Computed values

Crystal & Symmetry & Functional & Remark & E_mix (ref. AlN and GaN, both Fm-3m) [meV atom⁻¹] \\
\hline
cubic ordered Al0.75Ga0.25N & Pm-3m & HSE06 hybrid DFT & doubtful: it includes the strain energy of another functional's geometry & 29.90 \\
AlGaN2 & P4/mmm & WC & doubtful: it includes the strain energy of another functional's geometry & 34.77 \\